Simulation summary

Formula, System, Method, Remark, Result
a-InGaZnO₄, "O atom (neighbours In at 2.10 Å (which has 5 O), In at 2.12 Å (5 O), In at 2.13 Å (5 O); 2.85 Å from the defect) at an O vacancy (charge +2; the missing O was bonded to 1 In, 1 Ga and 1 Zn; nearest metals Zn at 2.3 Å, In at 2.6 Å, Ga at 2.7 Å, Zn at 3.2 Å and In at 3.4 Å)", r²SCAN, such values missed their lab check; a learned potential made the glass, ¹⁷O quadrupole coupling C_Q (eQV_zz/h) 5.86 MHz; electric field gradient asymmetry parameter 0.56
reaction Ru(cymene)(chd)(g) + 21 H2(g) → Ru(s) + 16 CH4(g), "chd: 1,3-cyclohexadiene, cymene: p-cymene", RPBE//rev-vdW-DF2, "this method missed its lab check, putting depositions too far uphill", electronic energy of reaction -18.34 eV; reaction free energy at 200 °C with each gas at 1 bar -13.07 eV; reaction free energy at 300 °C with each gas at 1 bar -12.58 eV; reaction free energy at 400 °C with each gas at 1 bar -12.03 eV